Within r2SCAN meta-GGA, monoclinic NiInSe2 in Cc, #9 is found to have an average Bader volume per Ni atom of 15.1 Å³, an average Bader volume per In atom of 21.8 Å³ and an average Bader volume per Se atom of 29.5 Å³. cubic LiPdAl2 in Fm-3m, #225 was studied in r2SCAN meta-GGA (remark: metallic, and in good metals electrons carry most of the heat), where its electron thermal conductivity k_e at room temperature (WF law) equals 130 W m⁻¹ K⁻¹, its Pugh's ductility index (B/G) equals 1.86, its compressional wave velocity equals 6.30 km/s, its shear wave velocity equals 3.53 km/s, its mean sound speed equals 3.92 km/s, its Debye temperature equals 486 K and its κ_L,min equals 1.3 W m⁻¹ K⁻¹. hexagonal Ti3Pd2In3 in P-62m, #189 was studied in r2SCAN meta-GGA, where its average partial charge on titanium by Bader partitioning equals 1.28 e, its average partial charge on palladium by Bader partitioning equals -1.38 e and its average partial charge on indium by Bader partitioning equals -0.36 e. rhombohedral FrNa2Cu3P2 in R-3m, #166 was studied in r²SCAN shifted to the HSE06 gap, where its calculated absorption edge offset above E_g equals 0.01 eV, its direct absorption onset at α = 10 μm⁻¹ equals 2.09 eV, its α_direct at λ = 589 nm equals 12 per μm and its maximum theoretical PV efficiency for a 0.5-micrometer-thick absorber (direct absorption only) equals 32.7 %.